Calculated properties

Crystal & Case & Method & Remark & Transition-state energy (relative to the separated reactants) [eV] \\
\hline
clean TiN(100) & reaction IiPr → C9H15N2* + H* (by C-H scission, on the surface's metal atoms; IiPr = 1,3-diisopropylimidazol-2-ylidene), supercell area of 1.16 nm² & r²SCAN+rVV10 & this method missed its lab check on barriers & -0.07 \\